First-principles data

Q: What does mBEEF give for monoclinic In3Ga3SeTe5 in Cm (remark: doubtful: it includes the strain energy of another functional's geometry)?
A: The E_f is -0.42 eV/atom.

Task: estimate the r2SCAN+SOC result for CsCl-type LuCd(110) in Pm-3m (12.8 Å thick film).
Answer: work function 3.92 eV

Task: estimate the optB88-vdW result for a neutral missing arsenic atom (VAs) (site 1 of 2) in triclinic GaAl2N2As in P1 (24 atoms per supercell).
Answer: average DOS within approximately ±0.4 eV of the Fermi level 0.125 states/eV per atom

Q: What does r2SCAN give for the (10-10) surface of CdCo2F6 in P-31m (9.0 Å film)?
A: The theoretical band gap Eg is 1.52 eV.